| Compound | Space group | Theory | Result |
|---|---|---|---|
| TiTaMoRu | F-43m | DFT-r2SCAN | interband contribution to ε$_{2}$ at 0.5 eV 34; interband contribution to ε$_{2}$ at 0.75 eV 44; interband contribution to ε$_{2}$ at 1 eV 38; interband contribution to ε$_{2}$ at 1.25 eV 18; interband contribution to ε$_{2}$ at 1.5 eV 24; interband contribution to ε$_{2}$ at 2 eV 40 |
| orthorhombic Ti$_{3}$VNi$_{2}$ | Pmma | DFT-r2SCAN | magnitude of the Ni quadrupole coupling constant 5.47 MHz; highest Ni NQR frequency 2.82 MHz |
| tetragonal Ti$_{5}$RhIr$_{4}$ | P4/mmm | DFT-r2SCAN | cell volume per atom 14.8 Å³ per atom |
| orthorhombic B$_{3}$N$_{3}$H$_{6}$Cl$_{6}$ | Pnma | r2SCAN+rVV10 shifted to the HSE06 gap | index of refraction along a at a wavelength of 589 nm 1.72; n$_{b}$(589 nm) 1.67; n$_{c}$(589 nm) 1.68 |
| tetragonal LaAgSbO | P4/nmm | DFT-r2SCAN | ΔE$_{f}$ -1.82 eV/atom |
| orthorhombic ScAgZnSn | Pmmm | DFT-r2SCAN | total DOS at the Fermi energy calculated with SOC 0.48 per eV per atom |
| Pd5ZnS | P4/mmm | DFT-r2SCAN | unscreened Drude ħω_p 2.87 eV; minimum unscreened ħω_p over polarizations 2.67 eV; quasi-static Q$_{LSPR}$ (−ε$_{1}$/ε$_{2}$) at 633 nm 0.42; solar-weighted absorptance of an optically thick sample 37 %; light transmittance τ$_{v}$ of a 10 nm layer 22 %; hyperbolic spectral bandwidth Δ(ħω) 0.00 eV |
| Ca2ScInO | P4/mmm | DFT-r2SCAN | cell volume per atom 20.8 Å³ per atom |
| trigonal Rb$_{2}$OsF$_{6}$ | P$\bar{3}$m1 | DFT-r2SCAN | average atomic basin volume of rubidium from Bader analysis 24.0 Å³; average atomic basin volume of osmium from Bader analysis 11.9 Å³; average atomic basin volume of fluorine from Bader analysis 14.5 Å³ |
| monoclinic Sr$_{2}$Ag$_{3}$Zn$_{2}$ | C2/m | DFT-r2SCAN | modulus of elasticity in shear 19.6 GPa; Young's modulus E 51.5 GPa; ν 0.31; density ρ 6.32 g/cc; B 44.7 GPa; universal anisotropy index (5G_V/G$_{R}$ + K$_{V}$/K$_{R}$ − 6) 0.55 |
| rhombohedral CaY$_{2}$Ag$_{2}$Al$_{7}$ | R$\bar{3}$m | DFT-r2SCAN | Ag–Al nearest-neighbor distance 2.70 Å; first-neighbor distance r(Al–Al) 2.72 Å; Y–Al nearest-neighbor distance 3.19 Å; Ca–Ag nearest-neighbor distance 3.21 Å |
| monoclinic ordered FeSb$_{0.5}$As$_{1.5}$ | Pm | DFT-r2SCAN | calculated E$_{gap}$ 0.00 eV |
| triclinic CsAlAs$_{2}$O$_{7}$ | P$\bar{1}$ | DFT-r2SCAN | hole effective mass at 5° from the b axis 3.1 m_0; effective hole mass along a direction tilted 16° from the normal to the a–b plane 7.0 m_0; hole mass 20° off the a-axis 33 m_0 |
| monoclinic Sr$_{8}$Mg$_{2}$Au | C2/m | DFT-r2SCAN | ρλ product along the least favorable axis 36.5 ×10⁻¹⁶ Ω m²; current spin polarization -5 % |
| Y6Bi2As3Te | C2/m | r2SCAN+rVV10 | Y–As nearest-neighbor distance 2.90 Å; Y–Bi nearest-neighbor distance 3.10 Å; Y–Te nearest-neighbor distance 3.13 Å |
| triclinic C$_{26}$H$_{20}$N$_{2}$O$_{2}$S$_{4}$ | P$\bar{1}$ | r2SCAN+rVV10 | average atomic basin volume of carbon from Bader analysis 9.6 Å³; average atomic basin volume of hydrogen from Bader analysis 6.5 Å³; average atomic basin volume of oxygen from Bader analysis 20.1 Å³; average atomic basin volume of nitrogen from Bader analysis 10.8 Å³; average atomic basin volume of sulfur from Bader analysis 25.3 Å³ |